Crystal	System	Theory	Remark	Difference in gas-referenced transition-state energy between the covered and clean surfaces (covered − clean) [eV]
the reaction RhF6* → RhF5* + F* on Rh(111) precovered with 15.9 Zn per nm²	1.01 nm² cell	RPBE//rev-vdW-DF2	it binds differently on the clean surface; further bonds break past the saddle	-1.36
the reaction Ir(EtCp)(cod)* → Ir(cyclo[CCH2CH2CHCHCH2CH2CH])(EtCp)* + H* on Ir(211) precovered with 7.7 NH per nm²	1.82 nm² cell, cod: 1,5-cyclooctadiene	RPBE//rev-vdW-DF2	the clean surface was searched harder than the layer; it binds differently on the clean surface	2.72
surface reaction MoO2F2_ads → MoOF2_ads + O_ads on Mo(110) with 10.7 × 10¹⁴ cm⁻² of preadsorbed NH	1.12 nm² cell	r²SCAN+rVV10//rev-vdW-DF2	the same calculation in rev-vdW-DF2 missed its lab check on clean surfaces' barriers; the barrier may be too high, as the path starts above the reactants' lowest state; the saddle has no imaginary mode on a rigid slab; the layer rearranges into a higher form than its reference, and a lower one may exist; the clean surface was searched harder than the layer; the saddle is mainly another motion than the bond's breaking	1.97
reaction RuCp2* → Ru(Cp)* + (Cp)* on Ru(10-15) precovered with 1.8 (Cp) per nm²	1.69 nm² cell	r²SCAN+rVV10//rev-vdW-DF2	the same calculation in rev-vdW-DF2 missed its lab check on clean surfaces' barriers; it binds differently on the clean surface	1.01